## (310)-oriented TiRe$_{2}$FeAl$_{2}$ surface (space group C2/m, no. 12)
r²SCAN results
work function: 4.62 eV

## (130)-oriented ZrGeSi surface (space group Cmcm, no. 63)
GGA-PBEsol results
work function: 4.16 eV

## (30$\bar{3}$2)-oriented ZrPtGa surface (space group P$\bar{6}$2m, no. 189)
r²SCAN results
work function: 4.00 eV

## (001)-oriented Na$_{14}$Li surface (space group P4$_{2}$/mnm, no. 136)
r²SCAN results
work function: 2.69 eV

## (010)-oriented CaLu$_{2}$Rh$_{2}$GeSi$_{2}$ surface (space group Cmc2$_{1}$, no. 36)
r²SCAN results
work function: 3.00 eV

## (10$\bar{1}$1)-oriented Zr$_{5}$Bi$_{3}$ surface (space group P6$_{3}$/mcm, no. 193)
r²SCAN+rVV10 results
work function: 3.71 eV

## Fe5Co4Si (space group Cmmm), (100) surface
r²SCAN results
work function: 4.83 eV

## (30$\bar{3}$1)-oriented LaPd$_{5}$ surface (space group P6/mmm, no. 191)
r²SCAN results
work function: 4.08 eV

## TaIr (space group P4/mmm), (101) surface
r²SCAN results
work function: 4.40 eV

## (100)-oriented Nb$_{3}$MoBS$_{4}$ surface (space group I4/mcm, no. 140)
r²SCAN results
work function: 5.47 eV

## (001)-oriented NiIrGe$_{2}$ surface (space group P2$_{1}$/m, no. 11), treated as non-magnetic
r²SCAN+rVV10 results
work function: 4.70 eV

## (001)-oriented ZrTiGe surface (space group P4/nmm, no. 129)
r²SCAN results
work function: 3.22 eV

## (001)-oriented Ba$_{2}$Sc$_{8}$Co$_{3}$Ir$_{5}$ surface (space group I4/mmm, no. 139)
r²SCAN results
work function: 2.35 eV

## (010)-oriented Cu$_{19}$O$_{10}$ surface (space group P2/m, no. 10)
r²SCAN+U+rVV10 results
work function: 5.26 eV

## Nb2N3 (space group Pnma), (100) surface
r²SCAN results
work function: 5.06 eV

## (01$\bar{1}$5)-oriented Sr$_{3}$Ru$_{2}$O$_{9}$ surface (space group R$\bar{3}$m, no. 166)
r²SCAN results
work function: 5.70 eV